Calculated properties

compound, case, method, remark, 0 K thermochemical threshold energy [eV]
gas-phase electron-impact process SbCl3·py + e⁻ → SbCl3 + py⁺ + 2 e⁻, py: pyridine, CCSD(T)//ωB97X-D3(BJ), not checked against measurements, 9.71
"dissociative electron ionisation of an isolated Cr(CO)4(PF3) molecule into Cr(CO)4⁺, neutral PF3 and 2 outgoing electrons", -, B2GP-PLYP-D3(BJ)//ωB97X-D3(BJ), not checked against measurements; a ground state's spin is unsure, 9.66
gas-phase DEA pathway of YCl2(NiPr2) with YCl2⁻ as the ionic fragment and NiPr2 as the neutral fragment, -, r2SCAN-D4//ωB97X-D3(BJ), not checked against measurements, 2.55
ion-pair process e⁻ + GeCl4(NH3) → [GeCl4]⁻ + [NH3]⁺ + e⁻ (gas phase), -, CCSD(T)//ωB97X-D3(BJ), not checked against measurements, 8.49
gas-phase dissociative ionization e⁻ + SiMe3(iBu) → SiMe2(iBu)⁺ + CH3 + 2 e⁻, -, CCSD(T)//ωB97X-D3(BJ), not checked against measurements, 9.91
gas-phase dissociative ionization Fe(CO)3(py) + e⁻ → Fe(CO)3⁺ + C5H5N + 2 e⁻, py: pyridine, B2GP-PLYP-D3(BJ)//ωB97X-D3(BJ), not checked against measurements; spin-contaminated, 8.33
gas-phase dissociative electron attachment e⁻ + P(iPr)3 → P(iPr)2 + iPr⁻, -, r2SCAN-D4//ωB97X-D3(BJ), not checked against measurements, 2.82
gas-phase dissociative ionization e⁻ + SeCl(OtBu) → SeCl + OtBu⁺ (rearranged) + 2 e⁻, -, PBE0-D3(BJ)//ωB97X-D3(BJ), not checked against measurements, 8.21
gas-phase dissociative electron attachment e⁻ + Y(NH2)(OEt)2 → Y(NH2)(OEt) + OEt⁻, -, ωB97M-V//ωB97X-D3(BJ), not checked against measurements, 3.28
the gas-phase dissociative electron attachment e⁻ + MnCp(CO)(NCMe) → MnCp(CO)⁻ + MeCN, NCMe: acetonitrile, ωB97M-V//ωB97X-D3(BJ), not checked against measurements; a ground state's spin is unsure; spin-contaminated, 0.04
gas-phase dissociative electron attachment e⁻ + CrO2(NMe2)2 → CrO(NMe2)2⁻ + O, -, B2GP-PLYP-D3(BJ)//ωB97X-D3(BJ), not checked against measurements; the double hybrid and the other functionals disagree, 5.84
gas-phase dissociative electron attachment e⁻ + SeCl(NEt2) → SeCl + NEt2⁻, -, ωB97M-V//ωB97X-D3(BJ), not checked against measurements, 1.61